First-principles data

amorphous CaMgSi2O6 by r2SCAN+rVV10 (remark: a learned potential made the glass) -> volumetric mass density 2.77 g cm⁻³
amorphous Zr58Ta30Si12 oxide by r2SCAN+rVV10 (remark: a learned potential made the glass) -> harmonic phonon specific heat at 100 K 0.154 J/g·K, harmonic phonon specific heat at 150 K 0.239 J/g·K, harmonic phonon specific heat at 200 K 0.306 J/g·K, harmonic phonon specific heat at 250 K 0.356 J/g·K, harmonic phonon specific heat at room temperature 0.394 J/g·K, harmonic phonon specific heat at 400 K 0.443 J/g·K